Q: What does HSE06 + Boltzmann transport with a constant mean free path give for D03 Cu3Al (r²SCAN geometry) (remark: not checked against measurements; the lattice has imaginary phonons at 295 K in one or more functionals)?
A: The transverse orbital magnetoresistance ratio averaged over three axes for field times mean free path of 100 T nm is 0.96 %, the transverse orbital magnetoresistance ratio averaged over three axes for field times mean free path of 1000 T nm is 18 %, the orbital magnetoresistance with field parallel to current (average of three axes, B times mean free path = 100 T nm) is 0.37 % and the orbital magnetoresistance with field parallel to current (average of three axes, B times mean free path = 1000 T nm) is 8.1 %.

Task: estimate the r2SCAN + Boltzmann transport with a constant mean free path result for RhGa3 (P42/mnm, tetragonal) (r²SCAN geometry) (remark: not checked against measurements).
Answer: transverse orbital magnetoresistance ratio averaged over three axes for field times mean free path of 100 T nm 2.4 %, transverse orbital magnetoresistance ratio averaged over three axes for field times mean free path of 1000 T nm 89 %, orbital magnetoresistance with field parallel to current (average of three axes, B times mean free path = 100 T nm) 0.84 % and orbital magnetoresistance with field parallel to current (average of three axes, B times mean free path = 1000 T nm) 18 %

Task: estimate the LAK + Boltzmann transport with a constant mean free path result for Hf2Rh (Fd-3m) (r2SCAN structure) (remark: not checked against measurements).
Answer: transverse orbital magnetoresistance ratio averaged over three axes for field times mean free path of 100 T nm 2.5 %, transverse orbital magnetoresistance ratio averaged over three axes for field times mean free path of 1000 T nm 45 %, orbital magnetoresistance with field parallel to current (average of three axes, B times mean free path = 100 T nm) 0.58 % and orbital magnetoresistance with field parallel to current (average of three axes, B times mean free path = 1000 T nm) 6.8 %

Q: What does r2SCAN + Boltzmann transport with a constant mean free path give for LaPdSn (P-62m, hexagonal) (r²SCAN geometry) (remark: not checked against measurements)?
A: The transverse orbital magnetoresistance ratio averaged over three axes for field times mean free path of 100 T nm is 1.0 %, the transverse orbital magnetoresistance ratio averaged over three axes for field times mean free path of 1000 T nm is 57 %, the orbital magnetoresistance with field parallel to current (average of three axes, B times mean free path = 100 T nm) is 0.10 % and the orbital magnetoresistance with field parallel to current (average of three axes, B times mean free path = 1000 T nm) is 1.9 %.

Task: estimate the LAK + Boltzmann transport with a constant mean free path result for BaPb3-type YAl3 (r²SCAN geometry) (remark: not checked against measurements).
Answer: transverse orbital magnetoresistance ratio averaged over three axes for field times mean free path of 100 T nm 2.8 %, transverse orbital magnetoresistance ratio averaged over three axes for field times mean free path of 1000 T nm 66 %, orbital magnetoresistance with field parallel to current (average of three axes, B times mean free path = 100 T nm) 1.5 % and orbital magnetoresistance with field parallel to current (average of three axes, B times mean free path = 1000 T nm) 34 %

Q: What does r2SCAN + Boltzmann transport with a constant mean free path give for C15 CaPt2 (Fd-3m, cubic) (r²SCAN geometry) (remark: not checked against measurements)?
A: The transverse orbital magnetoresistance ratio averaged over three axes for field times mean free path of 100 T nm is 1.9 %, the transverse orbital magnetoresistance ratio averaged over three axes for field times mean free path of 1000 T nm is 50 %, the orbital magnetoresistance with field parallel to current (average of three axes, B times mean free path = 100 T nm) is 1.3 % and the orbital magnetoresistance with field parallel to current (average of three axes, B times mean free path = 1000 T nm) is 26 %.

Q: What does PBEsol + Boltzmann transport with a constant mean free path give for RbAu4In6 (P-6m2, hexagonal) (r²SCAN geometry) (remark: not checked against measurements)?
A: The transverse orbital magnetoresistance ratio averaged over three axes for field times mean free path of 100 T nm is 4.0 %, the transverse orbital magnetoresistance ratio averaged over three axes for field times mean free path of 1000 T nm is 83 %, the orbital magnetoresistance with field parallel to current (average of three axes, B times mean free path = 100 T nm) is 1.5 % and the orbital magnetoresistance with field parallel to current (average of three axes, B times mean free path = 1000 T nm) is 23 %.

Q: What does PBEsol + Boltzmann transport with a constant mean free path give for L10 TiGa (P4/mmm, tetragonal) (r²SCAN geometry) (remark: not checked against measurements)?
A: The transverse orbital magnetoresistance ratio averaged over three axes for field times mean free path of 100 T nm is 0.57 %, the transverse orbital magnetoresistance ratio averaged over three axes for field times mean free path of 1000 T nm is 20 %, the orbital magnetoresistance with field parallel to current (average of three axes, B times mean free path = 100 T nm) is 0.31 % and the orbital magnetoresistance with field parallel to current (average of three axes, B times mean free path = 1000 T nm) is 8.6 %.

Task: estimate the LAK + Boltzmann transport with a constant mean free path result for C14 MgZn2 (r²SCAN geometry) (remark: not checked against measurements).
Answer: transverse orbital magnetoresistance ratio averaged over three axes for field times mean free path of 100 T nm 4.2 %, transverse orbital magnetoresistance ratio averaged over three axes for field times mean free path of 1000 T nm 100 %, orbital magnetoresistance with field parallel to current (average of three axes, B times mean free path = 100 T nm) 1.6 % and orbital magnetoresistance with field parallel to current (average of three axes, B times mean free path = 1000 T nm) 24 %

Q: What does r2SCAN + Boltzmann transport with a constant mean free path give for Sc9Ni5Ge8 (Immm, orthorhombic) (structure optimized with r2SCAN, axes chosen so that c > b > a) (remark: not checked against measurements)?
A: The transverse orbital magnetoresistance ratio averaged over three axes for field times mean free path of 100 T nm is 2.4 %, the transverse orbital magnetoresistance ratio averaged over three axes for field times mean free path of 1000 T nm is 65 %, the orbital magnetoresistance with field parallel to current (average of three axes, B times mean free path = 100 T nm) is 1.1 % and the orbital magnetoresistance with field parallel to current (average of three axes, B times mean free path = 1000 T nm) is 22 %.

Q: What does PBEsol + Boltzmann transport with a constant mean free path give for hexagonal YSi2 (r²SCAN geometry) (remark: not checked against measurements; the lattice has imaginary phonons at 295 K in one or more functionals)?
A: The transverse orbital magnetoresistance ratio averaged over three axes for field times mean free path of 100 T nm is 1.2 %, the transverse orbital magnetoresistance ratio averaged over three axes for field times mean free path of 1000 T nm is 36 %, the orbital magnetoresistance with field parallel to current (average of three axes, B times mean free path = 100 T nm) is 0.87 % and the orbital magnetoresistance with field parallel to current (average of three axes, B times mean free path = 1000 T nm) is 20 %.

Q: What does PBEsol + Boltzmann transport with a constant mean free path give for Rh2Ga9 (Pc) (r2SCAN structure, axes b < a < c) (remark: not checked against measurements)?
A: The transverse orbital magnetoresistance ratio averaged over three axes for field times mean free path of 100 T nm is 3.6 %, the transverse orbital magnetoresistance ratio averaged over three axes for field times mean free path of 1000 T nm is 73 %, the orbital magnetoresistance with field parallel to current (average of three axes, B times mean free path = 100 T nm) is 1.6 % and the orbital magnetoresistance with field parallel to current (average of three axes, B times mean free path = 1000 T nm) is 27 %.

Q: What does LAK + Boltzmann transport with a constant mean free path give for ScRuGe (P-62m, hexagonal) (r²SCAN geometry) (remark: not checked against measurements)?
A: The transverse orbital magnetoresistance ratio averaged over three axes for field times mean free path of 100 T nm is 0.91 %, the transverse orbital magnetoresistance ratio averaged over three axes for field times mean free path of 1000 T nm is 38 %, the orbital magnetoresistance with field parallel to current (average of three axes, B times mean free path = 100 T nm) is 0.51 % and the orbital magnetoresistance with field parallel to current (average of three axes, B times mean free path = 1000 T nm) is 17 %.

Task: estimate the r2SCAN with spin–orbit coupling + Boltzmann transport with a constant mean free path result for IrGa2 (Cmcm, orthorhombic) (at the r2SCAN equilibrium geometry, lattice constants ordered a < c < b) (remark: not checked against measurements).
Answer: transverse orbital magnetoresistance ratio averaged over three axes for field times mean free path of 100 T nm 1.6 %, transverse orbital magnetoresistance ratio averaged over three axes for field times mean free path of 1000 T nm 43 %, orbital magnetoresistance with field parallel to current (average of three axes, B times mean free path = 100 T nm) 0.20 % and orbital magnetoresistance with field parallel to current (average of three axes, B times mean free path = 1000 T nm) 6.5 %

Q: What does HSE06 + Boltzmann transport with a constant mean free path give for EuGe2-type CaSi2 (P-3m1, trigonal) (r²SCAN geometry) (remark: not checked against measurements)?
A: The transverse orbital magnetoresistance ratio averaged over three axes for field times mean free path of 100 T nm is 0.77 %, the transverse orbital magnetoresistance ratio averaged over three axes for field times mean free path of 1000 T nm is 42 %, the orbital magnetoresistance with field parallel to current (average of three axes, B times mean free path = 100 T nm) is 0.21 % and the orbital magnetoresistance with field parallel to current (average of three axes, B times mean free path = 1000 T nm) is 8.0 %.

Q: What does r2SCAN + Boltzmann transport with a constant mean free path give for SrAu2Ga2 (P4/nmm, tetragonal) (r²SCAN geometry) (remark: not checked against measurements)?
A: The transverse orbital magnetoresistance ratio averaged over three axes for field times mean free path of 100 T nm is 2.6 %, the transverse orbital magnetoresistance ratio averaged over three axes for field times mean free path of 1000 T nm is 77 %, the orbital magnetoresistance with field parallel to current (average of three axes, B times mean free path = 100 T nm) is 1.0 % and the orbital magnetoresistance with field parallel to current (average of three axes, B times mean free path = 1000 T nm) is 15 %.

Q: What does LAK + Boltzmann transport with a constant mean free path give for I (Immm, orthorhombic) (structure optimized with r2SCAN, axes chosen so that c > b > a) (remark: not checked against measurements; without dispersion, so weakly bound layers or chains may lie too far apart; the lattice has imaginary phonons at 295 K in one or more functionals)?
A: The transverse orbital magnetoresistance ratio averaged over three axes for field times mean free path of 100 T nm is 0.11 %, the transverse orbital magnetoresistance ratio averaged over three axes for field times mean free path of 1000 T nm is 8.7 %, the orbital magnetoresistance with field parallel to current (average of three axes, B times mean free path = 100 T nm) is 0.096 % and the orbital magnetoresistance with field parallel to current (average of three axes, B times mean free path = 1000 T nm) is 6.5 %.

Q: What does LAK + Boltzmann transport with a constant mean free path give for Cu2Cd Laves phase (P63/mmc, hexagonal) (r²SCAN geometry) (remark: not checked against measurements)?
A: The transverse orbital magnetoresistance ratio averaged over three axes for field times mean free path of 100 T nm is 4.3 %, the transverse orbital magnetoresistance ratio averaged over three axes for field times mean free path of 1000 T nm is 72 %, the orbital magnetoresistance with field parallel to current (average of three axes, B times mean free path = 100 T nm) is 2.3 % and the orbital magnetoresistance with field parallel to current (average of three axes, B times mean free path = 1000 T nm) is 33 %.

Q: What does r2SCAN + Boltzmann transport with a constant mean free path give for KAg2 (P63/mmc) (r2SCAN structure) (remark: not checked against measurements)?
A: The transverse orbital magnetoresistance ratio averaged over three axes for field times mean free path of 100 T nm is 1.0 %, the transverse orbital magnetoresistance ratio averaged over three axes for field times mean free path of 1000 T nm is 34 %, the orbital magnetoresistance with field parallel to current (average of three axes, B times mean free path = 100 T nm) is 0.30 % and the orbital magnetoresistance with field parallel to current (average of three axes, B times mean free path = 1000 T nm) is 8.4 %.

Task: estimate the LAK + Boltzmann transport with a constant mean free path result for BaCd11 (I41/amd, tetragonal) (r²SCAN geometry) (remark: not checked against measurements).
Answer: transverse orbital magnetoresistance ratio averaged over three axes for field times mean free path of 100 T nm 4.2 %, transverse orbital magnetoresistance ratio averaged over three axes for field times mean free path of 1000 T nm 71 %, orbital magnetoresistance with field parallel to current (average of three axes, B times mean free path = 100 T nm) 2.2 % and orbital magnetoresistance with field parallel to current (average of three axes, B times mean free path = 1000 T nm) 24 %

Q: What does LAK + Boltzmann transport with a constant mean free path give for NaLuPd6O8 (Pm-3, cubic) (r²SCAN geometry) (remark: not checked against measurements; it has a gap, or nearly one, in some functional, so may be no metal)?
A: The transverse orbital magnetoresistance ratio averaged over three axes for field times mean free path of 100 T nm is 5.3 %, the transverse orbital magnetoresistance ratio averaged over three axes for field times mean free path of 1000 T nm is 140 %, the orbital magnetoresistance with field parallel to current (average of three axes, B times mean free path = 100 T nm) is 1.8 % and the orbital magnetoresistance with field parallel to current (average of three axes, B times mean free path = 1000 T nm) is 19 %.

Task: estimate the r2SCAN + Boltzmann transport with a constant mean free path result for nickeline (NiAs) (P63/mmc, hexagonal) (r²SCAN geometry) (remark: not checked against measurements; the lattice has imaginary phonons at 295 K in one or more functionals).
Answer: transverse orbital magnetoresistance ratio averaged over three axes for field times mean free path of 100 T nm 0.81 %, transverse orbital magnetoresistance ratio averaged over three axes for field times mean free path of 1000 T nm 25 %, orbital magnetoresistance with field parallel to current (average of three axes, B times mean free path = 100 T nm) 0.49 % and orbital magnetoresistance with field parallel to current (average of three axes, B times mean free path = 1000 T nm) 10 %

Q: What does LAK + Boltzmann transport with a constant mean free path give for C14 CaMg2 (r²SCAN geometry) (remark: not checked against measurements)?
A: The transverse orbital magnetoresistance ratio averaged over three axes for field times mean free path of 100 T nm is 6.1 %, the transverse orbital magnetoresistance ratio averaged over three axes for field times mean free path of 1000 T nm is 120 %, the orbital magnetoresistance with field parallel to current (average of three axes, B times mean free path = 100 T nm) is 2.4 % and the orbital magnetoresistance with field parallel to current (average of three axes, B times mean free path = 1000 T nm) is 30 %.

Task: estimate the r2SCAN + Boltzmann transport with a constant mean free path result for Ir3Ge7-type Mo3Sb7 (r²SCAN geometry) (remark: not checked against measurements).
Answer: transverse orbital magnetoresistance ratio averaged over three axes for field times mean free path of 100 T nm 3.0 %, transverse orbital magnetoresistance ratio averaged over three axes for field times mean free path of 1000 T nm 62 %, orbital magnetoresistance with field parallel to current (average of three axes, B times mean free path = 100 T nm) 1.8 % and orbital magnetoresistance with field parallel to current (average of three axes, B times mean free path = 1000 T nm) 26 %